Calculated properties

| Crystal | Space group | Case | Theory | Remark | Maximum zone-center phonon frequency (no LO-TO splitting) [cm^-1] |
|---|---|---|---|---|---|
| orthorhombic PAsO4 | Pnma | -2.4% biaxial strain in the (001) plane, other dimensions held | r²SCAN+rVV10 | without LO-TO splitting | 1260 |